Simulation summary

Formula & Space group & System & Method & Remark & Formation energy [eV] \\
\hline
Sc5SiS5 & C2/m & neutral Sc vacancy (site 3 of 3), 44-atom cell, from the pure elements & PET-OMAD-S (machine-learned potential) & - & 4.43 \\
Cu8Sb & I4/mmm & neutral B interstitial, 27-atom cell, Cu-rich & MACE-MPA-0 (machine-learned potential) & - & 1.50 \\
LaCoC & P42/mmc & neutral H interstitial, 24-atom cell, from the pure elements & DFT-r2SCAN & - & -0.57 \\
ZrZnGa2 & P4/mmm & neutral Zn vacancy, 32-atom cell, from the pure elements & DFT-PBEsol & doubtful & 0.87 \\
SrMgCu2 & P63/mmc & neutral Sr vacancy, 32-atom cell, from the pure elements & rev-vdW-DF2 & doubtful: it includes the strain energy of another functional's geometry & 2.65 \\
Hf₃Ta₂NbC₆ & P1̄ & neutral Hf-site vacancy (VHf) (site 1 of 2), 24-atom host supercell, chemical potentials taken from the elemental phases & r2SCAN+rVV10 & - & 6.87 \\
Ir₂ZnGa & P4/mmm & neutral Ir antisite on the Zn site (IrZn), 32-atom host supercell, chemical potentials taken from the elemental phases & DFT-PBEsol & doubtful & 1.95 \\
ordered CdS₀.₈₇₅Se₀.₁₂₅ & R3m & neutral S interstitial (Sᵢ), 48-atom host supercell, chemical potentials taken from the elemental phases & MS0 & doubtful: it includes the strain energy of another functional's geometry & 1.87 \\
BaPt₄Pd₈ & C2/m & neutral Ar interstitial (Arᵢ), 26-atom host supercell, chemical potentials taken from the elemental phases & r2SCAN+SOC & doubtful: it includes the strain energy of another functional's geometry & 4.19 \\
CuSnSbSe₃ & P2₁/m & neutral Sb antisite on the Se site (SbSe) (next to 3 Cu), 24-atom host supercell, chemical potentials taken from the elemental phases & DFT-HSE06 & doubtful: it includes the strain energy of another functional's geometry & 1.61 \\
Y₃Pd₁₂In & P4/mmm & neutral Pd antisite on the Y site (PdY) (site 1 of 2), 32-atom host supercell, chemical potentials taken from the elemental phases & SevenNet-0 (machine-learned potential) & - & 3.26 \\
TiAgCu₄ & F4̄3m & neutral Cu-site vacancy (VCu), 24-atom host supercell, chemical potentials taken from the elemental phases & DFT-r2SCAN & - & 1.00 \\
Rh2PtAl & I-4m2 & neutral Rh vacancy (site 2 of 2), 32-atom cell, from the pure elements & DFT-PBEsol & - & 0.87 \\
ordered Zr₂.₅Ti₂.₅Ge₃ & Amm2 & neutral Zr-site vacancy (VZr) (next to 5 Ge, 5 Ti and 5 Zr), 32-atom host supercell, chemical potentials taken from the elemental phases & DFT-PBEsol & - & 3.59 \\
InAu₂Bi & Pm & neutral In-site vacancy (VIn), 24-atom host supercell, chemical potentials taken from the elemental phases & DFT-HSE06 & doubtful: it includes the strain energy of another functional's geometry & 1.04 \\
YSc₄InN₆ & P3m1 & neutral N-site vacancy (VN) (site 6 of 6), 36-atom host supercell, chemical potentials taken from the elemental phases & DFT-HSE06 & doubtful: it includes the strain energy of another functional's geometry & 2.30 \\